Computed values

crystal & space group & system & functional & calculated energy band gap [eV] \\
\hline
AgZn₂GaSe₄ & I4̄2m & +2.4% uniaxial strain parallel to [110] & Hartree-Fock & 7.85 \\
Mn₂As₇P & P1 & - & hybrid DFT (HSE06) & 1.15 \\
Nb₆Pt₃CuNi₂ & C2/m & P = 20 GPa & rev-vdW-DF2 & 0.00 \\
Ga₅N₄ & R3̄m & - & DFT (r2SCAN) & 0.00 \\
Ti₂VAu & P4/mmm & - & hybrid DFT (HSE06) & 0.00 \\
NiGe & P2₁3 & - & HSEsol & 0.00 \\
CsHO & Cmc2₁ & - & evGW0@r2SCAN & 6.52 \\
Hf₄N & Pm3̄m & -2.25% uniaxial strain parallel to [001] & DFT (r2SCAN) & 0.00 \\
ZrNi₄In & F4̄3m & - & HSE12+SOC & 0.00 \\
SnIn2S2Te2 & R3m & - & HISS & 0.00 \\
MgAl2O4 & Cmcm & - & hybrid DFT (HSE06) & 7.18 \\
MgCd₃Te₄ & P4̄3m & - & HLE17 & 1.78 \\